DFT-r2SCAN predicts that monoclinic DyRuGeSi in P21/m has a bulk elastic modulus of 130 GPa.
DFT-r2SCAN predicts that orthorhombic Sr2IrGa in Amm2 has a bulk elastic modulus of 41 GPa.